Compound & Space group & Case & Functional & Remark & Smallest-magnitude principal value of the ¹⁷O hyperfine tensor [MHz] & Principal component of A(¹⁷O) with the second-largest magnitude [MHz] & Principal component of A(¹⁷O) with the largest absolute value [MHz] & Core contribution to the ¹⁷O Fermi contact term [MHz] \\
\hline
α-quartz silica & #154 & pair made of hydrogen in an interstitial position and phosphorus on the silicon site (H$_{i}$–P$_{Si}$), charge +1, spin 1/2, about C1 symmetry, nucleus: O with 1 P at 1.55 Å and 1 Si at 1.69 Å, 1.55 Å from the atom with the most spin & DFT-HSE06 & this charge is never the stable one & -0.26 & -1.37 & -62.1 & 16.2 \\